Si, S-vacancy complex, overall spin moment 1 μB when the defect charge is +1, 0 μB when it is 0
functional: DD-r²SCAN
remark: the spin is unsure; a lower electronic state was found; other motions may carry the capture; such barriers missed their lab check, and real ones can be far lower
Marcus activation energy for electron capture by the defect in charge state +1: 0.06 eV